Simulation summary

V2MoO6 (space group P-31m), on the lattice of Ta2MoO6 / GGA-PBEsol / net magnetic moment μ: 0.44 μB/atom
CmPt2 (space group Fd-3m), uniaxial strain ε = +1% along [111] / GGA-PBEsol / net magnetic moment μ: 2.31 μB/atom
AsFeO6Pb2 (space group Fm-3m) / LAK (remark: not the ground state) / net magnetic moment μ: 0.50 μB/atom
NbMoRuCo (space group F-43m), +1.2% uniaxial strain along [111] / GGA-PBEsol (remark: doubtful) / net magnetic moment μ: 0.12 μB/atom
AlCo7FeTa3 (space group P3m1) / SOGGA / net magnetic moment μ: 0.23 μB/atom
Co2Mg (space group Fd-3m), tetrahedral spin order / DFT-LDA / net magnetic moment μ: 0.00 μB/atom
Cu6LuN8 (space group Fm-3m) / GGA-PBEsol / net magnetic moment μ: 0.12 μB/atom
Cl2OPu2S (space group P-4m2) / HSE12s / net magnetic moment μ: 1.67 μB/atom
CrGa (space group Fd-3m), on the lattice of CrAl / r2SCAN+rVV10 / net magnetic moment μ: 0.00 μB/atom
Co4AlB (space group I422), spins parallel / DFT-LDA / net magnetic moment μ: 0.62 μB/atom
MnPtTe (space group R3m), -1% uniaxial strain along [1-100] / r²SCAN / net magnetic moment μ: 0.00 μB/atom
Cu2InSm2 (space group Cmmm) / GGA-PBEsol / net magnetic moment μ: 2.37 μB/atom
Co2Fe9Pt (space group P4/mmm) / DFT-LDA / net magnetic moment μ: 2.15 μB/atom
Mn2HfTeO8 (space group Cmmm) / GGA-PBEsol / net magnetic moment μ: 0.50 μB/atom
Co2NiPt (space group Amm2), -4.5% equibiaxial strain in (100), other strain components zero / GGA-PBEsol / net magnetic moment μ: 1.12 μB/atom
NbCo4Pt (space group F-43m), -1.5% biaxial strain in the (001) plane / DFT-LDA / net magnetic moment μ: 0.58 μB/atom